DFT results

B2S3 (space group #36), [100] axis strained by +1%, remaining dimensions unchanged by MGGAC => computed E_g (direct) 3.006 eV
Zn4Cd2MgO7 (space group #8), biaxial ε_∥ = +1%, (001) plane by PBE0 => computed E_g (direct) 3.165 eV, total energy per atom referenced to zero strain 1.540 meV atom⁻¹, average in-plane stress (tensile positive) 2.273 GPa
ordered TlGaS1.5Te0.5 (space group #156) by GW (G0W0 from PBE) => computed E_g (direct) 0.415 eV
B4N2AsP (space group Pm), at 1.5 GPa by HSE06 hybrid DFT (remark: doubtful) => computed E_g (direct) 1.058 eV